optB88-vdW run on ordered Sc0.25In0.25Al0.5N in I-4 (remark: doubtful) finished: reciprocal of the direction-averaged inverse hole effective mass = 1.567 m₀
MACE-MPA-0 (machine-learned potential) run on HfRb4Se4 in P-43m finished: lowest optical-branch frequency at the BZ center (negative for an imaginary mode) = 34.46 cm⁻¹